When the initial uptake of methylsilane with no inhibitor on bare buckled-dimer Si(100)-p(2×2) vs a-SiO2 (4.1 OH/nm²) (P_prec = 10 Pa) is calculated with transition-state theory on rev-vdW-DF2//r2SCAN+rVV10 (no better than guessing on published processes) (remark: this method missed its lab check on sticking probabilities; first steps on ideal surfaces, not a film's selectivity; one patch of a glass that a learned potential made; the limits are for a further step that takes 1 s or no time; the slab has a lower form; this approach missed its lab check on selectivity; uptake on bare Si may be too low), the log10 relative uptake rate (bare Si vs. SiO2, 600 °C, lower limit) is 5.4 and the upper bound on log10 of the ratio of the uptake rate on bare Si to that on SiO2 at 600 °C is 7.1.